First-principles data

## Ag4Zn2Al (space group Cmmm), Si substituting for Al, 1 in 4
hybrid DFT (HSE06) results
remark: doubtful
density of states within about 0.4 eV of the Fermi level: 0.229 states/eV per atom

## monoclinic ZrTiSe4 (space group P2/m, monoclinic)
vdW-DF-cx results
density of states within about 0.4 eV of the Fermi level: 0.261 states/eV per atom

## PtPd5Ag4 (space group P4/mmm), Li substituting for Pd (site 1 of 3), 1 in 20
DFT (PBEsol) results
density of states within about 0.4 eV of the Fermi level: 0.797 states/eV per atom

## monoclinic Sr2CaPt8Pd (space group C2/m, monoclinic), Vac(Pt)^× (6-fold site), 36-atom cell
hybrid DFT (HSE06) results
density of states within about 0.4 eV of the Fermi level: 0.458 states/eV per atom

## HfMoPt4Si6 (space group Pm), neutral O interstitial, 24-atom cell
DFT (PBEsol) results
density of states within about 0.4 eV of the Fermi level: 0.236 states/eV per atom

## Ba3SbO6 (space group R-3), Bi substituting for Sb, 1 in 4
r²SCAN+SOC results
density of states within about 0.4 eV of the Fermi level: 0.830 states/eV per atom

## trigonal HfSnS3Te (space group P3m1, trigonal), Se(S) (site 2 of 3), 1 in 12
HSE06+D3(BJ) results
remark: doubtful
density of states within about 0.4 eV of the Fermi level: 0.165 states/eV per atom

## cubic Mn7Fe (space group Fm-3m, cubic), Vac(Mn)^× (next to 2 Fe and 10 Mn), 32-atom cell
BEEF-vdW results
density of states within about 0.4 eV of the Fermi level: 1.570 states/eV per atom
spin polarisation near the Fermi level: 1.32 %
largest spin moment on one atom: 0.231 μB